Simulation summary

Within HSE06, Zn replacing Al near the interface of an amorphous Al2O3 layer on amorphous In3GaZn2O8 (a-Al2O3 side, 2.3 Å from interface 2, site with 4 O nearest neighbors) (remark: one site in one model; shallow levels aren't counted) is found to have a stable charge with the Fermi level at the VBM of amorphous In3GaZn2O8 of 0.00 e and a stable charge with the Fermi level at the CBM of amorphous In3GaZn2O8 of -1 e. Within HSE06, Ga replacing Hf near the interface of an amorphous HfO2 layer on amorphous In3GaZn2O8 (a-HfO2 side, 5.8 Å from interface 1, site with 6 O nearest neighbors) (remark: one site in one model; shallow levels aren't counted) is found to have a stable charge with the Fermi level at the VBM of amorphous In3GaZn2O8 of 1 e and a stable charge with the Fermi level at the CBM of amorphous In3GaZn2O8 of -1 e.